DFT results

r²SCAN gives H|Si1Ge1|Br at −1.5% strain with 5×10¹² electrons per cm² an energy-gap Stark shift of -82 meV and a capacitive equivalent thickness of 1.75 nm.
VASP (PBEsol with hybrid band edges) gives CuInSe2, doped with 10^18 cm⁻³ K, grown at 950 °C with anion share 0.8 and copper share 0.5 a log10 of the free hole concentration p in cm⁻³ of 13.05, a log10 of the compensating charge concentration in cm⁻³ of 20.6 and a supersaturation (μ − μ$_{sat}$) of 0.475 eV.
r2SCAN+rVV10 predicts that trigonal LiRaPt$_{2}$Al$_{2}$ (P$\bar{3}$m1, No. 164) has a density ρ of 8.86 g/cm3, an E$_{hull}$ (compound itself excluded from the hull) of 16 meV atom⁻¹, a cohesive energy E$_{c}$ of 4.67 eV per atom and an electronic density of states at the Fermi level N(E$_{F}$) of 0.38 per eV per atom.
r2SCAN+D4 predicts that YSiCl5 (C2/m) has a density ρ of 2.28 g/cm3 and an E$_{hull}$ (compound itself excluded from the hull) of 243 meV atom⁻¹.
GGA-PBEsol predicts that Ca on 2-plane MgS on InP(110) has a common logarithm of the midgap density of states (DOS) of 13.33 per eV and cm² and a work of separation (WoS) of 1.18 J m⁻².
r2SCAN+rVV10 predicts that rhombohedral Sr$_{2}$CuO$_{2}$Cl (R$\bar{3}$m, No. 166) has a density ρ of 4.05 g/cm3, an E$_{hull}$ (compound itself excluded from the hull) of 30 meV atom⁻¹ and a cohesive energy E$_{c}$ of 4.92 eV per atom.
RPBE gives the Ir(111)-supported Rh layer under an external strain of −2% a lowest second-layer exchange energy of 0.03 eV and a vertical distance of OH above the scaling line of 0.03 eV.
r²SCAN predicts that orthorhombic yttrium orthoscandate (Pnma, No. 62) has a self-trapping energy E$_{ST}$ of a hole of 0.47 eV and a self-trapped hole level depth of 1.82 eV.